Computed values

Within r²SCAN+rVV10 shifted to the HSE06 gap, CdZn4Te4Se in Imm2 is found to have a RI at 589 nm (along a) of 3.03, a refractive index along the b axis at 589 nm of 3.02 and a n$_{c}$(589 nm) of 3.05.